Calculated properties

[r2SCAN+D4] (CNCl)2(CO2) [P-3m1]: net magnetic moment μ = 0.00 μB per atom
[HSEsol] Cs4RbAu5 [P4/m]: net magnetic moment μ = 0.00 μB per atom
[r2SCAN+rVV10] Ba3H3O [P-31m]: net magnetic moment μ = 0.14 μB per atom
[PBE] TiCl3 [R32]: net magnetic moment μ = 0.25 μB per atom
[r2SCAN] Na2H(BH4) [Pc]: net magnetic moment μ = 0.00 μB per atom
[HSEsol] NaCd2GaTe4 [I-4m2]: net magnetic moment μ = 0.00 μB per atom
[r2SCAN] MnZn2 [Fd-3m]: net magnetic moment μ = 0.00 μB per atom
[PBE] Li5Cu2O4(O2)2 [Amm2]: net magnetic moment μ = 0.04 μB per atom
[r2SCAN] ZrCoSi [P4/nmm] (remark: the magnetic order is undecided): net magnetic moment μ = 0.00 μB per atom
[r2SCANh] Ba2TiSnO6 [Fm-3m]: net magnetic moment μ = 0.00 μB per atom
[r2SCAN+U] MnPtF6 [R-3]: net magnetic moment μ = 0.00 μB per atom
[PBE] NaZnSb [P4/nmm]: net magnetic moment μ = 0.00 μB per atom
[r2SCAN] MgBe4O5 [I-4]: net magnetic moment μ = 0.00 μB per atom
[r2SCAN+rVV10] CaBi2HgO4 [P4/mmm]: net magnetic moment μ = 0.00 μB per atom
[PBE] FeBe [P63/mmc]: net magnetic moment μ = 0.79 μB per atom
[r2SCAN] ScZrCoSi [Amm2]: net magnetic moment μ = 0.00 μB per atom
[r2SCAN] BaBOF3 [P21]: net magnetic moment μ = 0.00 μB per atom
[r2SCAN+rVV10] ThP2 [Pnma]: net magnetic moment μ = 0.00 μB per atom
[PBE] YTa3Ir2B4 [Pmmm]: net magnetic moment μ = 0.00 μB per atom
[r2SCAN+rVV10] KMnBi [P4/nmm]: net magnetic moment μ = 0.00 μB per atom
[r2SCAN] Ga3P4H3 [Cm]: net magnetic moment μ = 0.00 μB per atom
[r2SCAN] TmAu3 [Pmmn] (remark: 4f moments left out): net magnetic moment μ = 0.00 μB per atom
[r2SCAN] LiSb(BO3)2 [R-3c]: net magnetic moment μ = 0.00 μB per atom
[r2SCAN] Hf2Zr3CSb3 [P63/mcm]: net magnetic moment μ = 0.00 μB per atom
[PBE] Hf5OsSb2 [I4/mcm]: net magnetic moment μ = 0.00 μB per atom
[r2SCAN] LaZnSi [P-6m2]: net magnetic moment μ = 0.00 μB per atom
[r2SCAN+rVV10] anti-Ruddlesden-Popper Ba4Sb2O: net magnetic moment μ = 0.00 μB per atom
[r2SCAN] TlCuThSe3 [Cmcm]: net magnetic moment μ = 0.00 μB per atom
[r2SCAN] UAs [Pm-3m]: net magnetic moment μ = 1.49 μB per atom
[r2SCAN+U] AgWF8 [P4/nmm]: net magnetic moment μ = 0.00 μB per atom
[r2SCAN+rVV10] NbNS [Pmmn]: net magnetic moment μ = 0.00 μB per atom
[r2SCAN+rVV10] ThSe3 [P21/m]: net magnetic moment μ = 0.00 μB per atom